Computed values

V2MoO7 in P-1 / r²SCAN+U+rVV10 / volumetric mass density: 3.75 g cm⁻³ / formation energy ΔEcp relative to the most competing phases: 35 meV per atom
Lu3SnB in Pm-3m / r²SCAN / volumetric mass density: 9.50 g cm⁻³ / formation energy ΔEcp relative to the most competing phases: 32 meV per atom / cohesive energy Ec: 5.08 eV per atom / electronic DOS g(EF): 0.25 per eV per atom